Crystal  Space group  Case  Method  Remark  Result
α-cristobalite SiO2(101) with 4.9 single silanols per nm²  -  band of the Si-O stretch of OH bonded to Si (mixed with the motion of the slab's own bonds; bend of OH bonded to Si; the lower in wavenumber of 2 such; one mode per cell) at the reacting site after the step O-HfI3* + H → O-HfI2* + HI (earlier: HfI4 binds at O-H and loses I as HI), 1.6 nm² cell  r2SCAN+rVV10  the product may have lower forms  average length of the bonds undergoing the stretching vibration 1.640 Å; longitudinal interatomic force constant (Cartesian IFC) of the bond 24.6 eV/Å²
aqueous oxidation of the Si-H bond of Si-H at a corner of a ten-atom cage cut from silicon and capped with H, as on a (111) face (a cluster model of silicon) by ClO⁻  -  stepwise oxidation mechanism, 3 additional explicit waters, etchant concentration 1 mol/L  ωB97M-V/C-PCM//B3LYP-D4  this method missed its lab check; the change with temperature is unreliable; only the oxidant's O transfer was searched, and its Cl transfer may be much faster  decadic logarithm of the Eyring–Polanyi rate per bond in s⁻¹ at 80 °C with etchant at 1 mol dm⁻³ -2.5
amorphous Ga-Zn-O with Ga:Zn = 1:5  -  O atom (of a hydroxyl; neighbours Zn at 1.98 Å (which has 4 O), Zn at 1.98 Å (4 O), Zn at 2.15 Å (5 O); H at 0.972 Å; 0.97 Å from the defect) at interstitial H (charge -1; as a hydroxyl; nearest metals Zn at 2.4 Å, Zn at 2.5 Å, Zn at 2.5 Å, Zn at 2.8 Å and Zn at 3.1 Å)  LAK on r2SCAN geometries  such values missed their lab check; a learned potential made the glass; it may ionize in a larger cell; metals trap two of the electrons, and in HSE06 such forms are almost never as stable as charge +1  ¹⁷O quadrupole coupling C_Q (eQV_zz/h) -6.49 MHz; electric-field-gradient (EFG) asymmetry η 0.25
RuAl  Pm$\bar{3}$m, cubic  self-supporting film (orientation (110), thickness 4.01 nm), 19-layer slab at 300 K, current in the [1$\bar{1}$0] direction  PBEsol + non-self-consistent spin-orbit coupling on rescaled r2SCAN geometries  not checked against measurements; a slightly lower magnetic state may exist  ballistic-limit G/W 47.2 G₀/nm; ballistic conductance per unit cross-sectional area 0.914 ×10¹⁵ S/m²; specific ballistic conductance (G/A) divided by its bulk value 0.684; ratio of electrical conductivity to that of the bulk for a common constant relaxation time 0.544
clean Si$_{0.75}$Ge$_{0.25}$(001) (2 × 1)  -  gain peak (mostly the antisymmetric P-H stretch of PH2 bonded to Si) in the infrared difference spectrum (after less before, reacting groups only, field normal to the surface, 20 cm-1 line width) of the step PH3(g) → PH2* + H* (at the two atoms of one dimer (bare Si and bare Si)), in-plane cell area of 2.4 nm²  r2SCAN+rVV10  the product may have lower forms  ν̃_harm 2355 cm-1
hydroxylated bixbyite Y2O3(111), with 3.1 bridging OH per nm²  -  reaction O-Y(C5H5)2* + H2O → O-Y(C5H5)(OH)* + CpH (co-reactant's ligand exchange; following O-H* + YCp3 → O-Y(C5H5)2* + CpH; the grafted Y is bonded to one O and one OH of the surface), 1.94 nm² cell  r2SCAN+rVV10  -  d_Y-O (new bond, final state) 2.13 Å
a single H adatom on bare cubic TaN(100), distorted  -  -  rev-vdW-DF2  a soft, vacancy-free slab, unlike the real crystal  d$_{TS}$(ad–Ta), shortest, lowest-barrier hop 2.08 Å; height above the topmost atom of the clean surface at the saddle point of the lowest-barrier hop 1.11 Å; q$_{Bader}$ at the saddle point of the easiest hop -0.46 e; unsigned Hirshfeld spin moment of the adatom in the transition state for the easiest hop 0.00 Bohr magnetons
GaAs  -  pair made of H at an interstitial site and a Ga-site vacancy (H$_\text{i}$–V$_\text{Ga}$), ground-state structure at each charge state q  HSE06 hybrid DFT  -  min eig(P$_{ij}$), elastic dipole tensor, q = -2, E$_F$ − E$_{VBM}$ = 0 (positive for expansion) -4.7 eV; second-largest principal value of the elastic dipole tensor P$_{ij}$ at q = -2 with the Fermi level at the valence band edge (positive sign for expansion) -2.9 eV; elastic dipole tensor, max. principal value (q = -2, E$_F$ at VBM, > 0 for expansion) -2.9 eV
a single Cr adatom on monolayer WS2  -  -  HSE06+D3(BJ)//r2SCAN+rVV10  the same calculation in r2SCAN+rVV10 missed its lab check on metal adatoms  atomic adsorption energy with respect to the isolated atom (negative means binding) -1.033 eV
single Pd adatom on clean TiC(100)  -  prior to any reaction with the substrate  r2SCAN+rVV10  this method missed its lab check  E$_b$ = E$_{slab}$ + E$_{atom}$ − E$_{slab}$+atom 3.53 eV
amorphous ZrO$_2$/amorphous SiO$_2$ heterostructure  -  Si atom (bonded to 3 O at 1.61 to 1.65 Å and 1 Si at 2.58 Å; 1.4 Å from the defect's centre; 3.4 Å into the amorphous SiO2 from the interface) at an O vacancy (charge 0; 3.1 Å into the amorphous SiO2 from the interface) in a stack  HSE06 ΔSCF  atoms' shifts narrowly missed their lab check; one small model of the interface; the frozen core made Si's shifts 12% too large in test molecules  Si 2p BE shift vs. the same atom without the defect -0.59 eV
Zn2SnO4 (P4122) with Mo on 25% of the Sn sites (3.1×10²¹ cm⁻³)  -  periodic array of neutral dopants, at the undoped r2SCAN lattice, no spin-orbit coupling  r2SCAN meta-GGA  not checked against measurements; one dopant per cell can't show mixed charge states  host-band free-carrier density normalised to the dopant density 0.00
Zr adatom on Al(110)  -  -  DFT (PBEsol)  the same calculation in r2SCAN+rVV10 missed its lab check on metal adatoms; the adatom is metastable, as it's lower once it enters or rearranges the surface  atomic adsorption energy with respect to the isolated atom (negative means binding) -6.090 eV
the reaction CHNH2* → NH2* + CH* on Al-terminated D023-ZrAl3(110)  -  -  rev-vdW-DF2  -  C-N separation at the saddle point for the dissociating bond 2.20 Å; magnitude of the imaginary frequency at the transition state in the rigid-slab approximation 317 cm-1; Bader charge on the adsorbate in the transition state (net) -1.84 e; zero-point energy correction to the forward activation energy -0.11 eV
HfO2  Pca21  F on O's site next to N on O's site, charge -1, spin 1/2, on the O site with 3 Hf at a mean 2.10 Å and the O site with 4 Hf at a mean 2.18 Å, about C1 symmetry, nucleus: Hf with 7 O at 2.06 to 2.25 Å, 3.15 Å from the atom with the most spin  HSE06 hybrid DFT  hardly checked against measurements for such a metal; this charge is never the stable one; the electron may be partly the host's own; the orbital term is left out, and may be large; the isotropic part lacks core polarization  principal component of A(¹⁷⁷Hf) with the smallest absolute value -11.5 MHz; principal component of A(¹⁷⁷Hf) with the second-largest magnitude 11.6 MHz; principal component of A(¹⁷⁷Hf) with the largest absolute value -16.3 MHz
Sn_Ni at the NiAl(110)/α-quartz SiO$_2$(0001) coincidence interface with O-terminated SiO$_2$  -  solute coverage 1 atom per 1.74 nm², 15:8 coincidence cell, 30° rotation, SiO$_2$ strained 2.9% and 0.8%  r2SCAN meta-GGA  not checked against measurements; an idealized interface, with no sites tried inside the SiO2; the partner has distorted  ΔE$_{seg}$ for the lowest-energy segregation site, bulk NiAl substitutional reference (negative = attractive) -4.43 eV
Si(100)-(2×1), with one H on each dimer atom  -  N atom (in C3H8N; bonded to 2 C, and to Si of the surface) of the adsorbed product of the step Si-H* + Hf(NEtMe)4 → Si-NEtMe* + HfH(NEtMe)3, coverage 0.85 per nm²  PBEsol ΔSCF on r2SCAN+rVV10 geometries  not checked against measurements; the product may have lower forms  change in N 1s binding energy from its value for N bonded to 2 C and one Hf in tetrakis(ethylmethylamido)hafnium(IV) vapour -0.10 eV
reaction 2 Ni(dmap)2(g) + 7 Al(CH3CH(CH2)CH3)3(g) → Ni2Al3(s) + 4 Al(CH3CH(CH2)CH3)2(dmap)(g) + 13 CH3C(CH2)CH3(g) + 13/2 H2(g)  -  dmap: 1-dimethylamino-2-propoxide  CCSD(T) with measured sublimation enthalpies and rev-vdW-DF2's formation energy of the solid  -  298 K reaction enthalpy -2.52 eV
two-Si-coordinated N dangling bond with extra F near the interface of Si$_3$N$_4$ and the polar faces of GaN  -  5.4 Å into amorphous Si$_3$N$_4$ from interface 1 (Ga face, (0001), of GaN)  r2SCAN meta-GGA  one site in one model; a lower structure may be missing; the passivant doesn't stay bonded at the defect; the defect moves or rebonds away from this site; the same calculation in HSE06 missed its lab check  (-1/-2) charge transition level above the VBM of GaN 2.18 eV
diamond-cubic Ge  Fd-3m  C on Ge's site next to Sn on Ge's site, at the measured lattice, charge 0, C3v symmetry  HSE06 hybrid DFT  -  mean C–Ge distance over 3 neighbors of the defect C atom in a 64-site cell with one k-point 2.076 Å
Si$_2$Cl$_6$ on an initially clean (110) surface of In$_{0.5}$Ga$_{0.5}$As  -  coverage 0.69 per nm², reacted: split into Si2Cl5 (on As) and Cl (on Ga), 1 Si-Cl bond opened  ωB97M-V//r2SCAN+rVV10  the same calculation in r2SCAN+rVV10 missed its lab check; the alloy is an ordered stand-in; other products may be lower  ΔE$_{ads}$, reactive, from the gas phase (exothermic < 0) -1.62 eV
homogeneous gas reaction in which Mo(CH$_3$)$_3$Cl$_2$ and Al(CH$_3$)$_3$ swap ligands to yield Mo(CH$_3$)$_4$Cl and Al(CH$_3$)$_2$Cl  -  -  transition-state theory with Eckart tunneling on PW6B95-D3(BJ)//ωB97X-D3(BJ)  not checked against measurements; a lower saddle may exist; overstated, as the saddle lies below the reactants  log10 of the high-pressure-limit rate constant (cm³ molecule⁻¹ s⁻¹) at 100 °C -13.6; log10 of the high-pressure-limit rate constant (cm³ molecule⁻¹ s⁻¹) at 200 °C -13.9; log10 of the high-pressure-limit rate constant (cm³ molecule⁻¹ s⁻¹) at 300 °C -14.0; log10 of the high-pressure-limit rate constant (cm³ molecule⁻¹ s⁻¹) at 400 °C -14.1
antiparallel bilayer of CdI2-type ZnBr2 on ZrSe2 midway between AbC AcB and AbC BaC stacking  -  sites labeled bottom to top, uppercase for anions and lowercase for cations, strained to the same lattice parameter  rev-vdW-DF2  not checked against measurements; sensitive to the choice of valence shells  stacking energy ΔE$_{stack}$ relative to the AbC AcB registry 18.03 meV per unit cell; vertical distance between the nearest atomic planes of adjacent layers 3.263 Å
elementary step CH$_3$CH$_2$I* → C$_2$H$_5$* + I* on EtCp-covered Ir(111) (1.9 EtCp nm⁻²)  -  in-plane cell area 1.61 nm²  harmonic transition-state theory on r2SCAN+rVV10//rev-vdW-DF2  the same calculation in rev-vdW-DF2 missed its lab check on clean surfaces' barriers; further bonds break past the saddle  log10 k$_{fwd}$ (s⁻¹) at 200 °C 10.4; log10 k$_{fwd}$ (s⁻¹) at 300 °C 10.8; log10 k$_{fwd}$ (s⁻¹) at 400 °C 11.1; base-10 logarithm of the per-site reverse rate constant in s⁻¹ at 300 °C and unit coverages -1.9
amorphous In-Zn oxide (In:Zn = 1:1)  -  O atom (bonded to 1 In and 2 Zn; 3.08 Å from the defect) at an O vacancy holding one H (charge +1; as H on metal; the missing O was bonded to 1 In and 3 Zn; nearest metals In at 1.8 Å, Zn at 2.1 Å, Zn at 2.3 Å, Zn at 3.1 Å and Zn at 3.3 Å)  r2SCAN meta-GGA  not checked against measurements; a learned potential made the glass; includes a lasting rearrangement of the glass; without the cell's charged background, about 0.2 eV higher per unit of positive charge; with the core hole its sign may differ  initial-state chemical shift of the O 1s binding energy from its mean in the defect-free film -0.51 eV; initial-state chemical shift of the O 1s XPS binding energy from the same atom's defect-free value -0.04 eV
AlN  -  pair made of a Ti substitutional on Al and an O substitutional on N (Ti$_\text{Al}$–O$_\text{N}$), charge -1, spin 3/2, about C1 symmetry, nucleus: Al with 1 O at 1.80 Å and 3 N at 1.86 to 1.88 Å, 3.21 Å from the atom with the most spin  HSE06 hybrid DFT  the isotropic part lacks core polarization  principal ²⁷Al hyperfine coupling of smallest magnitude 7.59 MHz; aluminum-27 A-tensor principal value ranked second by magnitude 7.89 MHz; ²⁷Al principal hyperfine constant A$_{ii}$ (largest in magnitude) 9.44 MHz
bare Co(0001) slab  -  surface Co atom (bonded to 9 Co, and to C of the adsorbate; 0.1 Å above the adsorbate-free surface's top heavy atom; one of 3 alike) beside the adsorbed product of the step GaMe3 → GaMe2* + Me*, adsorbate coverage of 1.19 per nm²  r2SCAN+rVV10  the product may have lower forms  d$_{min}$(Co–Co) 2.42 Å; length of the longest cobalt–cobalt bond 2.49 Å; length of the Co-C bond to the adsorbed species 2.17 Å
gas-phase reaction CoCp(CO) + Si(OH)3(Si(OH)3) → Co(Si(OH)3)2Cp(CO)  -  second reactant: a molecular model of an oxygen vacancy, which is an Si-Si bond; surface modeled: silica  PW6B95-D3(BJ)//ωB97X-D3(BJ)  not checked against measurements  Δ$_r$H(298 K) -148.0 kJ/mol
4H-SiC  P63mc  B on Si's site next to Mg on Si's site, 4H polytype, charge 0, spin 3/2, on the quasi-cubic site of Si and the quasi-cubic site of Si, about C1 symmetry, nucleus: Si with 4 C at 1.88 to 1.90 Å, 1.88 Å from the atom with the most spin  HSE06 hybrid DFT  the ground state is unsure  ∫(ρ↑ − ρ↓) dV over the atom's Voronoi cell 0.006 electrons; net s-electron spin within the atom's projector augmented-wave sphere -0.004 electrons; l = 1 component of the spin population in the atom's PAW sphere -0.005 electrons; d contribution to the site's PAW-sphere spin magnetisation 0.011 electrons
amorphous In-Zn-O with In:Zn = 2:1  -  nearest metal to an H on metal at an O vacancy holding two H (charge +2)  LAK ΔSCF on r2SCAN geometries  not checked against measurements; a learned potential made the glass; without the cell's charged background, about 0.2 eV higher per unit of positive charge; some sites include a lasting rearrangement of the glass  average In 3d chemical shift at 6 indium sites from the mean indium binding energy in the defect-free film -0.04 eV; lowest In 3d binding energy shift among 6 In sites with respect to the In average in the defect-free film -0.36 eV; highest indium 3d binding-energy shift among the 6 sites occupied by indium, with that element's mean in the defect-free film taken as zero 0.30 eV
bare molybdenum (110) substrate  -  band of the antisymmetric C-H stretch of CH3 bonded to C (mixed with the antisymmetric C-H stretch of CH2 bonded to C and Zn; the 2nd highest in wavenumber of 3 such; one mode per cell) at the reacting site after the step ZnEt2 → ZnEt* + Et*, in-plane cell area of 1.1 nm²  r2SCAN+rVV10  not checked against measurements; the product may have lower forms  absolute IR intensity A per cell (E-field perpendicular to the surface) 0.0 km/mol
ordered AlSb$_{0.5}$As$_{0.5}$  P$\bar{4}$m2, tetragonal  Bi substitutional on As (Bi$_\text{As}$), ordered compound, μ$_i$ set to the pure elements  rev-vdW-DF2 with HSE06 band edges  not checked against measurements  energy of defect formation with the Fermi level at the gap centre 1.26 eV; most stable charge state with the Fermi level at midgap 0.00 e